DFT results

Task: estimate the HSE06//r2SCAN+rVV10 result for a Ge(100)-(2×1) slab fully H-capped at the dimers, one H per dimer atom (1.28 nm² cell).
Answer: highest occupied state of the slab's upper half relative to the vacuum level -5.09 eV and lowest unoccupied state in the upper half of the slab, referenced to the vacuum level -3.35 eV